DFT results

Ti(CH3CH(CH3)O)3(NH3) adsorbed on N/Ti-terminated TiN(100) by rev-vdW-DF2 → internal Ti-N bond length of the adsorbate 2.29 Å
reaction Co(EtCp)2* → Co(cyclo[C(CHCH3)CHCHCHCH])(EtCp)* + H* on Al/Co-terminated CoAl(110) precovered with 1.9 CH3CH(CH2)CH3 per nm², surface cell area 1.6 nm² by harmonic transition-state theory on RPBE//rev-vdW-DF2 (remark: the program warned about an electronic state; may be too fast, as any rise to the separated fragments isn't counted; the reactant is unbound in this method, so this means little) → lg(k_fwd/s⁻¹) at 200 °C 2.1, lg(k_fwd/s⁻¹) at 300 °C 4.1, lg(k_fwd/s⁻¹) at 400 °C 5.4
Si adatom on the Pd-terminated Pd2Si(10-11) surface (Fe2P structure), unreconstructed surface, lowest-energy termination by RPBE (remark: the same calculation in r2SCAN missed its lab check on pure metals' adatoms; the crystal distorts easily, so it may depend on the cell; the path runs obliquely to this direction) → migration barrier along [010] 0.61 eV, E_a of diffusion ∥ [010], formation energy included, stoichiometric crystal at 300 °C 1.40 eV, E_m⊥, migration barrier perpendicular to the [010] direction 0.61 eV, sum of formation and migration energies for diffusion across [010], stoichiometric composition at 300 °C 1.40 eV
an isolated pair of neutral F and Ta atoms, lowest electronic state found, positive if the Ta end is positive by scalar-relativistic r2SCAN → μ at 1.1 Å separation -2.77 D, μ at 1.2 Å separation -1.91 D, μ at 1.3 Å separation -1.20 D, μ at 1.4 Å separation -0.60 D, μ at 1.5 Å separation -0.06 D
gaseous Co(MeCp)2, name: bis(methylcyclopentadienyl)cobalt by ωB97M-V without VV10//ωB97X-D3(BJ) → permanent dipole moment 0.48 D
HF-modified α-Al2O3(0001) (0.7 molecules/nm² adsorbed on the bare surface), 1.37 nm² surface cell by HSE06//r2SCAN+rVV10 → highest occupied state of the slab relative to the vacuum level -7.82 eV, LUMO level of the slab relative to vacuum -1.75 eV
amorphous SiO2 with 4.1 OH per nm², bis(cyclopentadienyl)dihydridomolybdenum adsorbed on a full inhibitor layer of bis(dimethylamino)dimethylsilane (bound by SiMe2(NMe2)2 + H* → SiC4H12N* + C2H7N; 2.1 per nm²), less one molecule per cell,, 1.45 nm² cell by transition-state theory on optB88-vdW//r2SCAN+rVV10 (remark: not checked against measurements; one patch of a glass that a learned potential made; the reference layer relaxed to a lower form; the slab has a lower form; with estimated vibrations) → Arrhenius E_des for intact molecular desorption at 250 °C 0.91 eV, log10 of the molecular desorption rate constant in s⁻¹ at 150 °C 6.2, log10 of the molecular desorption rate constant in s⁻¹ at 250 °C 8.3, log10 of the molecular desorption rate constant in s⁻¹ at 350 °C 9.7
dissociation step *SiH(CH3)3 → *SiH(CH3)2 + *CH3 on the (0001) facet of Co by rev-vdW-DF2 (remark: it probably has a faster way to split) → Si-C bond length in the transition state (breaking bond) 2.11 Å, absolute value of the transition-state imaginary frequency, frozen slab 256 1/cm, net QTAIM charge on the adsorbate in the transition state -0.16 e, ZPE correction to E_a,fwd -0.09 eV
reaction Al(N(CH3)2)(Cp)* → Al(Cp)* + N(CH3)2* on Al-terminated RuAl(100) by rev-vdW-DF2 (remark: this method missed its lab check) → E_a from the adsorbed reactant 1.03 eV
low-density amorphous structure of InGaZnO4 at 4.75 grams per cubic centimetre, O atom (bonded to 1 In and 2 Ga; 3.30 Å from the defect) at an O vacancy (charge +2; the missing O was bonded to 3 In and 1 Ga; nearest metals In at 2.0 Å, Ga at 2.2 Å, In at 2.4 Å, In at 2.8 Å and Zn at 3.5 Å) by LAK on r2SCAN geometries (remark: such values missed their lab check; a learned potential made the glass) → C_Q (e²qQ/h) of ¹⁷O 4.19 MHz
hydroxylated (-111) face of monoclinic-phase HfO2 with singly coordinated OH at 2.3 nm⁻² and bridging OH at 2.3 nm⁻², band of the bend of OH bonded to Hf (one mode per cell) at the reacting site before the step O-H* + SiMe2(NMe2)2 → O-SiMe2(NMe2)* + HNMe2, cell area 1.3 nm² by rev-vdW-DF2 (remark: not checked against measurements) → out-of-plane IR intensity per cell 23 km/mol
gaseous Si(tBu)Cl3, name: (tert-butyl)trichlorosilane by B2GP-PLYP-D3(BJ)//ωB97X-D3(BJ) → EA_adiab 0.16 eV
MFM capacitor at V = 0 (film: Pca21 Hf0.5Zr0.5O2 (111), both electrodes: Ru (0001)), 6 cation monolayers, chemically ordered, hcp Ru epitaxially strained to the ferroelectric, atomically sharp interfaces, monodomain, P referenced to the Fm-3m fluorite phase by LDA on r2SCAN+rVV10 geometries (remark: not checked against measurements) → out-of-plane electric field E_z inside the film (negative if antiparallel to P) 1.2 MV/cm
AlN(10-10), with one NH2 on each top Al and one H on each top N, band of the Mo-Cl stretch of Cl bonded to Mo (one mode per cell) at the reacting site after the step N-H* + MoO2Cl2 → N-MoO2Cl* + HCl, 0.9 nm² cell by PBEsol (remark: not checked against measurements; the product may have lower forms; less sure, as it couples to atoms that were held) → out-of-plane IR intensity per cell 6.4 km/mol
amorphous SiO2 with one OH group to six Si (modelled as Si36O75H6), one HF molecule, at one cell's bottleneck, in a ring of 11 Si and 11 O atoms, centred 1.67 Å from the nearest atom of the undisturbed glass, closest contact H to O 1.47 Å by transition-state theory on r2SCAN+rVV10 (remark: not checked against measurements; the glass is a bond-switching model; may hold only below about 10^1 Pa; uncertain by an order of magnitude or more; a real film may be far more permeable) → log10 P at 25 °C for that cell (dilute-gas permeability P in mol/(m·s·Pa)) -18.2
perovskite CaTiO3:N,F (1 N_O + 1 F_O per 8 f.u.), minimum-energy configuration among those sampled, fully optimized, P1 symmetry, a ≤ b ≤ c in pseudocubic notation by PBEsol (remark: not checked against measurements) → cell length a 3.791 Å, b lattice parameter 3.802 Å, unit-cell edge length c 3.851 Å, volume per f.u. 55.50 Å^3, mean metal–anion–metal bridging angle between octahedra 153.2 °, maximum absolute deviation of the lattice angles α, β, γ from 90° 1.1 °
Si(100)-(2×1), with one Cl on each dimer atom, reaction Cl* + BuSH → SBu* + HCl (BuSH = butanethiol), 1.18 nm² cell by rev-vdW-DF2//r2SCAN+rVV10 (remark: not checked against measurements) → reaction energy with the products still adsorbed, referenced to the separated reactants 0.09 eV, reaction energy from the separated reactants to the separated products 0.08 eV, byproduct desorption energy, E_des -0.01 eV
w-ZnO with 4.17% In and 2.08% compensating vacancies on the cation sublattice, zero external stress, random alloy modelled by one Zn45In2O48 SQS, no domain walls by r2SCAN (remark: not checked against measurements) → piezoelectric stress coefficient e33 1.93 C m⁻², piezoelectric stress coefficient e31 -0.52 C m⁻², piezoelectric stress coefficient e15 -0.49 C m⁻², piezoelectric stress constant e31,f of a clamped thin film -1.68 C m⁻²
product complex of the gas-phase silylation Ru(acac)2(CO)2 + Si2H6 → Ru(SiH3)(acac)(CO)2 + SiH3OC(CH3)(CHC(CH3)(O)), singlet; acac: acetylacetonate by r2SCAN-D4//ωB97X-D3(BJ) (remark: not checked against measurements) → relative enthalpy ΔH at 298 K (isolated reactants taken as zero) -62.4 kJ mol⁻¹
hexagonal CdS, Na interstitial by r2SCAN+rVV10 → Bader charge of the Na atom in charge state +1 0.84 e
adsorbate-free Cu (111) facet, Si atom (bonded to 3 H, and to 2 Cu of the surface) of intact adsorbed Si2H6, adsorption density 1.14 nm⁻² by PBEsol ΔSCF on r2SCAN+rVV10 geometries (remark: not checked against measurements; partly dissociated, with a bond stretched by over 18%; at best metastable, as a reacted form is lower) → E_B(Si 2p3/2) + Φ(adsorbate-free surface) − E_B(Si 2p3/2, Si bonded to 3 H and Si in Si2H6 gas) -1.85 eV
a shorted capacitor of wurtzite AlN (0001) between O-ended RuO2(101) electrodes, 8 cation planes thick, rutile RuO2 strained to fit the film, single domain by RPBE on r2SCAN+rVV10 geometries (remark: not checked against measurements; an electrode reconstructed; an interface reacted) → out-of-plane electric field E_z inside the film (negative if antiparallel to P) -7.2 MV/cm
atomic O adsorbed on GaN(0001), with H on three in four of the top Ga atoms, 0.95/nm² coverage by RPBE-D3//r2SCAN+rVV10 (remark: not checked against measurements; the slab has an unscreened polarization field; at best metastable, as a reacted form is lower in r2SCAN+rVV10; a bond of the surface opens) → ΔE_ads (negative means binding) -1.90 eV, adsorption energy using one-half the total energy of free O2 as the zero 1.00 eV
ZrHfO4 (space group Pc), Pt at the Hf position, net magnetization 0 μB (q = 0), 1 μB (q = -1) by r2SCAN (remark: such values missed their lab check) → Franck–Condon relaxation energy in charge state 0 after a vertical transition from charge state -1 1.38 eV, electron–phonon coupling strength (Huang–Rhys factor) in charge state 0, from the geometry of charge state -1 37, effective phonon energy ħΩ in charge state 0, along the 0/-1 configuration coordinate 33 meV, Franck–Condon relaxation energy in charge state -1 after a vertical transition from charge state 0 1.63 eV, electron–phonon coupling strength (Huang–Rhys factor) in charge state -1, from the geometry of charge state 0 55, effective phonon energy ħΩ in charge state -1, along the 0/-1 configuration coordinate 26 meV